Computed values

rutile TiO2 (P42/mnm), Ag on Ti's site, charge -2, spin 1/2, about C2h symmetry | DD-PBE0 on HSE06 geometries | net unpaired spin on all silver atoms combined: 0.49 electrons | net unpaired spin on all oxygen atoms combined: 0.45 electrons | net unpaired spin on all titanium atoms combined: 0.06 electrons
rutile GeO2 (P42/mnm), Ag on Ge's site, charge -1, spin 1, about D2h symmetry | PBEsol on HSE06 geometries | net unpaired spin on all silver atoms combined: 0.84 electrons | net unpaired spin on all germanium atoms combined: 0.03 electrons | net unpaired spin on all oxygen atoms combined: 1.12 electrons
α-alumina, interstitial silver atom (Ag_i), +2 charge state, S = 1/2, near-Ci symmetry | hybrid DFT (HSE06) | net unpaired spin on all silver atoms combined: 0.46 electrons | net unpaired spin on all aluminum atoms combined: -0.01 electrons | net unpaired spin on all oxygen atoms combined: 0.55 electrons
β-silicon nitride (#176), silver substitutional on silicon (AgSi), net charge -1, S = 1 spin state, roughly Cs-symmetric | r2SCAN on HSE06 geometries | net unpaired spin on all silver atoms combined: 0.61 electrons | net unpaired spin on all nitrogen atoms combined: 1.34 electrons | net unpaired spin on all silicon atoms combined: 0.06 electrons